Simulation summary

* monoclinic germanium(IV) fluoride (GeF4) (No. 15), +2% biaxial strain parallel to (010): rVV10 calculated electronic band gap 5.07 eV
* Fe7Pt (Cmmm): GGA-PBEsol magnetization M 2.08 μB/atom